r²SCAN+D3(BJ) predicts that C₁₀H₁₈ in P2₁/c (0.5 GPa) (remark: doubtful) has an orientationally averaged effective hole mass (harmonic average) of 2.296 m_0. r2SCAN gives Eu₃Pt₄Sc in P4/mmm an average volume per atom of 21.5 Å³ per atom. PBEsol+DMFT gives AlCo₂Mo in Fm3̄m a maximum dynamically screened moment of a d shell in the paramagnetic state of 0.657 Bohr magnetons, a largest instantaneous d-shell moment m_inst of 1.771 Bohr magnetons and a m*/m_band of 2.065. SevenNet-0 (machine-learned potential) gives FeGaMnV in P4₂22 an average volume per atom of 11.9 Å³ per atom. PBEsol predicts that Al₄Co₅ in I4/mmm (-4.5% biaxial strain parallel to (001)) has a net magnetic moment μ of 0.38 μB/atom. r2SCAN predicts that tetragonal calcium titanate (under uniaxial strain of +1.5% in the [110] direction, other dimensions fixed) has a ΔE vs. the undeformed cell of 2.561 meV/atom and an applied uniaxial stress (σ > 0 for tension) of 4.786 GPa. MS0 predicts that Al₂Hg₄Y₃ in C2/m has a DOS within ~0.2 eV of E_F of 0.491 states/eV per atom. optB88-vdW predicts that Cd₃MgSe₂Te₂ in Cmmm (remark: doubtful: it includes the strain energy of another functional's geometry) has a formation energy of -0.56 eV/atom. PET-OMat-S (machine-learned potential) gives BIn₂LaMn₂ in P4/mmm a lowest q = 0 optical phonon frequency ν_opt (minus sign if imaginary) of 85.18 cm⁻¹. SevenNet-l3i5 (machine-learned potential) predicts that NbO₂PSr in P4/mmm has an average volume per atom of 16.7 Å³ per atom. PBEsol gives MgVBr6 in R-3 (-3% biaxial strain in the (0001) plane) a DOS within ~0.2 eV of E_F of 0.613 states/eV per atom, a degree of spin polarisation around E_F of 100 %, a maximum local spin moment of 1.198 Bohr magnetons, a ΔE vs. the undeformed cell of 8.542 meV/atom and an average in-plane stress (tensile positive) of -1.926 GPa. PBEsol predicts that wurtzite-derived N₃PZn₂ (uniaxial strain ∥ [100]: -2.4%) has an orientationally averaged effective hole mass (harmonic average) of 0.833 m_0, a ΔE vs. the undeformed cell of 5.262 meV/atom and an applied uniaxial stress (σ > 0 for tension) of -6.649 GPa. PET-OMAD-S (machine-learned potential) predicts that Se₃Sn₂Sr in Immm has an average volume per atom of 27.8 Å³ per atom. PBEsol gives Sc2GeO4 in Fd-3m a formation energy of -2.80 eV/atom. PBEsol predicts that FNa₂S₂V in C2/m (8 GPa) has a unit cell dimension a of 5.610 angstrom, a unit-cell edge length b of 3.226 angstrom, a lattice parameter c of 9.113 angstrom, a mass density of 3.625 g/cc, an avg. NN distance r_NN of 2.292 angstrom and a d_min(F–first shell) of 2.244 angstrom. SevenNet-0 (machine-learned potential) gives As₃Ga₅InN₃ in Pmm2 a Debye temperature (elastic) of 262.2 K.